Calculated properties

We ran r2SCAN+U on Cu2ZnO3 [I-4m2] and found that its bulk modulus is 157 GPa.

When Sr2Mg4InGa2AlN8 [P2/m] is calculated with r2SCAN meta-GGA, the bulk modulus is 126 GPa.

When cubic Ra2YBiO6 [Fm-3m, #225] is calculated with r2SCAN meta-GGA, the bulk modulus is 125 GPa.

When rhombohedral CoNi4Be8 [R-3m, #166] is calculated with r2SCAN meta-GGA, the bulk modulus is 171 GPa.

When MgGe2B12 [Imma] is calculated with r2SCAN+rVV10, the bulk modulus is 170 GPa.

We ran r2SCAN meta-GGA on cubic VRuIr6 [Pm-3m, #221] and found that its bulk modulus is 352 GPa.

When PbThMo10Re2Se6S10 [P-1] is calculated with r2SCAN meta-GGA, the bulk modulus is 88 GPa.

We ran r2SCAN meta-GGA on tetragonal Cu2InGaS4 [I-42m, #121] and found that its bulk modulus is 80 GPa.

We ran GGA-PBEsol on tetragonal CsKPdC2 [P41212, #92] and found that its bulk modulus is 35 GPa.

When tetragonal AgAuGaAlTe4 [I-4, #82] is calculated with r2SCAN+rVV10, the bulk modulus is 54 GPa.

We ran r2SCAN+rVV10 on monoclinic NaInCl2 [Cm, #8] and found that its bulk modulus is 17 GPa.

We ran r2SCAN+U on monoclinic Cr3O5 [C2/c, #15] and found that its bulk modulus is 214 GPa.